Simulation summary

## CaZr$_{2}$TeO$_{8}$ (Cmmm), biaxially strained by -1.5% in the (001) plane
HSE results
remark: without LO-TO splitting
highest phonon wavenumber at q = 0 (without LO–TO splitting): 840 cm-1

## Bi$_{4}$Te$_{3}$S$_{3}$ (Pmn2$_{1}$)
rVV10 results
average volume per atom: 32.5 A^3/atom

## K$_{2}$NaInI$_{4}$ (P2/m), uniaxially strained by +1.5% along [010]
GGA-PBEsol results
remark: without LO-TO splitting
highest phonon wavenumber at q = 0 (without LO–TO splitting): 130 cm-1

## AlPS3Se (P1), +1.6% biaxial strain in the (001) plane, other dimensions held
GGA-PBEsol results
remark: without LO-TO splitting
highest phonon wavenumber at q = 0 (without LO–TO splitting): 529 cm-1

## ScGaAlN$_{3}$ (P3m1), biaxially strained by +1.5% in the (0001) plane
vdW-DF-C09 results
theoretical minimum direct band gap: 2.216 eV

## Sn$_{4}$AsI$_{2}$Br$_{3}$ (C2/m)
HSE results
theoretical E$_{gap}$: 0.80 eV

## PdNiGe (P4/nmm)
MS-PBEl results
average volume per atom: 13.3 A^3/atom

## SrGeV$_{2}$O$_{8}$ (C2/m)
GGA-PBEsol results
bulk modulus B$_{0}$: 63 GPa